{"compound": "monoclinic Ge₂NPO", "space_group": "Cc", "method": "DFT (PBEsol)", "lowest optical phonon at the zone centre (negative if imaginary) [cm⁻¹]": 93.48, "mean electronic relative permittivity": 6.622, "long-wavelength refractive index (mean over directions)": 2.573}
{"compound": "monoclinic BiSb₃STe₅", "space_group": "Cm", "system": "two-dimensional crystal, 2 ML", "method": "PBE+D3(BJ)", "cleavage energy [J/m2]": 0.59}
{"compound": "tetragonal K₄IBr₂Cl", "space_group": "I4/mmm", "method": "DFT (PBEsol)", "transverse speed of sound in a polycrystal [km/s]": 1.702, "elastic Debye temperature [K]": 178.7}
{"compound": "trigonal ordered Cd₀.₅Zn₀.₅Te", "space_group": "P3m1", "system": "(11-20) surface, film 6.7 angstroms in thickness", "method": "DFT (PBE)", "ionization energy [eV]": 5.47}